Calculated properties

La$_{2}$MgSi$_{2}$ in P4/mbm
functional: r²SCAN
atomic volume: 25.5 Å3/atom

Y$_{4}$Si$_{2}$O$_{7}$S$_{3}$ in I4$_{1}$/amd, face: (0 0 1)
functional: r²SCAN
contribution of {001} to the surface area of the equilibrium crystal shape (ECS): 19 %

InI in Fm$\bar{3}$m
functional: r2SCAN, harmonic
r2SCAN wavenumber of the lowest Γ-point optical phonon (negative when imaginary): 47 1/cm
ω$_{max}$(Γ) (r2SCAN, no LO-TO splitting): 47 1/cm
lowest cell-doubling phonon frequency (r2SCAN, negative if imaginary): -8 1/cm
largest imaginary phonon frequency (r2SCAN, given as negative, 0 if none): -8 1/cm
maximum phonon frequency (r2SCAN): 97 1/cm

Li$_{2}$Pt$_{2}$B in P4/mbm
functional: r²SCAN
crystallographic density D$_{x}$: 10.15 g/cc
E$_{compound}$ − E$_{competing}$ phases: -78 meV/atom
crystal binding energy relative to isolated atoms: 4.78 eV atom⁻¹
density of states at the Fermi level: 0.17 per eV per atom